Calculations on the fragmentation of surface-bound SiH3CH3 into surface-bound CH3 and SiH3 on the silicon-terminated (10-11) face of MoSi2 in its hexagonal form with harmonic transition-state theory on optB88-vdW//rev-vdW-DF2 (remark: the same calculation in rev-vdW-DF2 missed its lab check on barriers) yield a log10 of the rate constant of the forward reaction in s⁻¹ at 200 °C of -7.9, a log10 of the rate constant of the forward reaction in s⁻¹ at 300 °C of -4.5, a log10 of the rate constant of the forward reaction in s⁻¹ at 400 °C of -2.2, a log10 of the reverse rate constant in s⁻¹ at 300 °C, per site at unit coverages of -8.2 and a log10 of the reactive sticking coefficient at 300 °C of -16.1. With harmonic transition-state theory on rev-vdW-DF2, we obtain for the reaction cyclo[CCHCHCHCHCH]* → CHCHCHCHCHC* on Co(0001) (remark: this method missed its lab check on barriers) a log10 of the rate constant of the forward reaction in s⁻¹ at 200 °C of 5.7, a log10 of the rate constant of the forward reaction in s⁻¹ at 300 °C of 6.9, a log10 of the rate constant of the forward reaction in s⁻¹ at 400 °C of 7.8 and a common logarithm of the rate constant of the back reaction in s⁻¹ at 300 °C of 6.5. Calculations on the reaction CO* → C* + O* on Rh(211) precovered with 5.6 C per nm² (1.07 nm² cell) with harmonic transition-state theory on r2SCAN+rVV10//rev-vdW-DF2 (remark: the same calculation in rev-vdW-DF2 missed its lab check on clean surfaces' barriers; the surface itself rearranges; the layer has a lower arrangement that the search missed; the layer rearranges into a lower form than its reference; the slab's lower magnetic state isn't used) yield a log10 of the rate constant of the forward reaction in s⁻¹ at 200 °C of -16.9, a log10 of the rate constant of the forward reaction in s⁻¹ at 300 °C of -11.9, a log10 of the rate constant of the forward reaction in s⁻¹ at 400 °C of -8.4 and a log10 of the reverse rate constant in s⁻¹ at 300 °C, per site at unit coverages of -1.2. Calculations on the surface dissociation step CH3CHCHC(CH3)O* + * → CH3CCHC(CH3)O* + H* on Al/Ru-terminated RuAl(110) with harmonic transition-state theory on rev-vdW-DF2 (remark: this method missed its lab check on barriers) yield a log10 of the rate constant of the forward reaction in s⁻¹ at 200 °C of 8.5, a log10 of the rate constant of the forward reaction in s⁻¹ at 300 °C of 9.4, a log10 of the rate constant of the forward reaction in s⁻¹ at 400 °C of 10.0, a log10 of the reverse rate constant in s⁻¹ at 300 °C, per site at unit coverages of 8.1 and a log10 of the reactive sticking coefficient at 300 °C of 0.0. With harmonic transition-state theory on r2SCAN+rVV10//rev-vdW-DF2, we obtain for the reaction PtO(Cp)* → PtO* + (Cp)* on Pt(111) (remark: the same calculation in rev-vdW-DF2 missed its lab check on barriers; an adsorbate's ring lies on the surface, and has nearly left its metal) a log10 of the rate constant of the forward reaction in s⁻¹ at 200 °C of 6.2, a log10 of the rate constant of the forward reaction in s⁻¹ at 300 °C of 7.5 and a log10 of the rate constant of the forward reaction in s⁻¹ at 400 °C of 8.4. Calculations on the reaction MoHCp(CO)3* → MoH(cyclo[CCHCHCHCH])(CO)3* + H* on Mo(110) precovered with 1.7 (Cp) per nm² (in-plane cell area 1.75 nm²) with harmonic transition-state theory on r2SCAN+rVV10//rev-vdW-DF2 (remark: the same calculation in rev-vdW-DF2 missed its lab check on clean surfaces' barriers; an adsorbed state may be short-lived; it may split as it lands; the barrier may be too high, as the path starts above the reactants' lowest state; may be too fast, as any rise to the separated fragments isn't counted) yield a log10 of the rate constant of the forward reaction in s⁻¹ at 200 °C of -5.4, a log10 of the rate constant of the forward reaction in s⁻¹ at 300 °C of -2.1 and a log10 of the rate constant of the forward reaction in s⁻¹ at 400 °C of 0.3. Calculations on the reaction SiH3Cl* → SiH2Cl* + H* on Si-terminated PtSi(011) (axes b < a < c) precovered with 4.4 PF3 per nm² (in-plane cell area 1.58 nm²) with harmonic transition-state theory on rev-vdW-DF2 (remark: this method missed its lab check on clean surfaces' barriers; the layer rearranges into a lower form than its reference; the layer has a lower arrangement that the search missed; counts from the reactant's rearranged layer; the search may have missed a lower arrangement of the layer) yield a log10 of the rate constant of the forward reaction in s⁻¹ at 200 °C of 10.3, a log10 of the rate constant of the forward reaction in s⁻¹ at 300 °C of 10.4 and a log10 of the rate constant of the forward reaction in s⁻¹ at 400 °C of 10.5. Calculations on the reaction Hf(NH3)Cp2Cl2* → HfCp2Cl2* + NH3* on Hf/N-terminated HfN(100) with harmonic transition-state theory on RPBE//rev-vdW-DF2 (remark: only an estimate, as no saddle converged) yield a log10 of the rate constant of the forward reaction in s⁻¹ at 200 °C of 13.0, a log10 of the rate constant of the forward reaction in s⁻¹ at 300 °C of 13.1, a log10 of the rate constant of the forward reaction in s⁻¹ at 400 °C of 13.1 and a log10 of the reverse rate constant in s⁻¹ at 300 °C, per site at unit coverages of 0.6.